Crystal; Symmetry; Method; Remark; CBM effective mass [mₑ]
K2NaLiSSe; No. 25; v2-sregTM; -; 0.30
Ba3Zn2P4; No. 12; HISS; -; 0.34
FrCuO2; No. 63; mTASK; doubtful; 1.75
AgHg2InSe3S; No. 8; HISS+SOC; -; 0.08
CaZrSn2O7; C2; DFT-PBEsol; -; 0.47
Be2CuGaS4; No. 121; DFT-r2SCAN; -; 0.51
RaSnCl5F; No. 8; DFT-r2SCAN; -; 0.53
Zn5Se2S2Te; Imm2; DFT-r2SCAN; -; 0.15
ZnSiO3; C2/m; DFT-PBEsol; -; 0.33
Rb2SeI4; No. 139; DFT-HSE06; -; 0.54
CaIn2O4; No. 227; DFT-r2SCAN; -; 0.32
IrAlF6; No. 148; DFT-HSE06; -; 2.28